{"compound": "Be-doped, O-deficient tetragonal Hf₀.₅Zr₀.₅O₂ (P42/nmc) with Be on 3.12% of cation sites and compensating vacancies on 1.56% of O sites", "system": "epitaxial constraint: polar phase (001), biaxial strain 0%, orientation of lowest energy for this phase, 1 SQS, Zr₁₆Hf₁₅BeO₆₃", "method": "DFT (LDA)", "remark": "not checked against measurements; the tetragonal cell is distorted, and is tetragonal only on average", "theoretical band gap (counting any defect levels) [eV]": 4.04}
{"compound": "bare Ru(0001)", "system": "band of the C-H stretch of CH bonded to two C and Co (5 modes per cell) at the reacting site after the step CoCp(CO)2 → Co(C5H5)(CO)* + CO*, 1.0 nm² cell", "method": "rev-vdW-DF2", "remark": "not checked against measurements; the product may have lower forms", "infrared intensity (per cell, field normal to the surface) [km/mol]": 0.5}
{"compound": "Si2H6 adsorbed on Ge(100)-(2×1), with one OH and one H on each dimer, and every OH on the same side of the row", "system": "coverage 0.78 per nm², reacted: split into SiOH3 (with OH from the surface, on Ge) and SiH4 (unbound), 1 Si-H and 1 Si-Si bonds opened and 1 Si-H bond formed", "method": "RPBE-D3//r2SCAN+rVV10", "remark": "not checked against measurements; other products may be lower", "reactive adsorption energy from the gas (negative if exothermic) [eV]": -1.28}
{"compound": "beta-Ga₂O₃", "system": "substitutional Fe impurity at the Ga site next to a substitutional Zr impurity at the Ga site, charge +1, spin 5/2, on the Ga site with 6 O at a mean 2.00 Å and the Ga site with 6 O at a mean 2.00 Å, about C1 symmetry, nucleus: Fe with 6 O at 1.92 to 2.18 Å, part of the defect and with the most spin", "method": "DFT-HSE06", "remark": "transition-metal guests' couplings missed their lab check; the orbital term is left out, and may be large", "principal ⁵⁷Fe hyperfine value (smallest in size) [MHz]": -20.8, "principal ⁵⁷Fe hyperfine value (middle in size) [MHz]": -21.0, "principal ⁵⁷Fe hyperfine value (largest in size) [MHz]": -21.0, "core-polarization part of the isotropic ⁵⁷Fe hyperfine coupling [MHz]": -30.0}
{"compound": "α-cristobalite SiO2(101) with 4.9 single silanols per nm²", "system": "reaction O-Ge(OEt)3* + Sb(SiMe3)3 → O-Ge(OEt)2(Sb(SiMe3)2)* + SiMe3(OEt) (ligand swap with a co-reactant; following O-H* + Ge(OEt)4 → O-Ge(OEt)3* + EtOH; the grafted Ge is bonded to one O of the surface), 1.63 nm² cell", "method": "rev-vdW-DF2//r2SCAN+rVV10", "remark": "not checked against measurements", "activation barrier (from the adsorbed state) [eV]": 1.14, "transition-state energy (relative to the separated reactants) [eV]": 0.48, "reverse barrier (from the adsorbed products) [eV]": 2.34, "overall barrier (largest rise from any state to a later one, desorption included) [eV]": 1.14}
{"compound": "antiparallel bilayer of CdI2-type ZnBr2 on HfSe2 midway between AbC AcB and AbC BaC stacking", "system": "sites labeled bottom to top, uppercase for anions and lowercase for cations, strained to the same lattice parameter", "method": "r2SCAN+rVV10", "remark": "not checked against measurements", "energy relative to AbC AcB stacking [meV per unit cell]": 15.94, "interlayer spacing between the facing atomic planes [Å]": 3.347, "electrostatic potential step (vacuum above minus below) [mV]": 81.6}
{"compound": "the reaction CH3CHCH2* → CH3CHCH* + H* on Al-terminated D023-ZrAl3(110)", "method": "harmonic transition-state theory on RPBE//rev-vdW-DF2", "log10 of the forward rate constant in s⁻¹ (200 °C)": 0.7, "log10 of the forward rate constant in s⁻¹ (300 °C)": 2.9, "log10 of the forward rate constant in s⁻¹ (400 °C)": 4.4, "log10 of the backward rate constant in s⁻¹ (300 °C, per site at unit coverages)": 2.5, "log10 of the reaction probability per collision from the gas (300 °C)": -11.9}
{"compound": "amorphous InGaO_x (In/Ga = 1/1)", "system": "H on metal at an O vacancy holding two H (charge 0)", "method": "HSE06 on r2SCAN geometries", "remark": "such values missed their lab check, which had only other elements; a learned potential made the glass; some sites include a lasting rearrangement of the glass", "size of the quadrupole coupling C_Q of ²H (mean over 16 sites) [MHz]": 0.065, "size of the quadrupole coupling C_Q of ²H (lowest of 16 sites) [MHz]": 0.029, "size of the quadrupole coupling C_Q of ²H (highest of 16 sites) [MHz]": 0.102, "scatter (1σ) of the size of the quadrupole coupling C_Q of ²H (over 16 sites) [MHz]": 0.020, "size of the quadrupole coupling C_Q of ²H (mean over the 4 sites where it's bonded to 2 In) [MHz]": 0.045, "size of the quadrupole coupling C_Q of ²H (mean over the 5 sites where it's bonded to 1 In and 1 Ga) [MHz]": 0.070}